initially bare RuAl(110), after adsorbing 23.9 H per nm², 1.00 nm² cell by r²SCAN+rVV10 (remark: from a provisional projection; r2SCAN+rVV10's magnetism here may be an artefact) → ⟨ICOHP⟩ of H–Ru bonds, added H bound to 1 Ru -3.16 eV, mean BO(H–Ru) by ICOBI, added H bonded to 1 Ru 0.56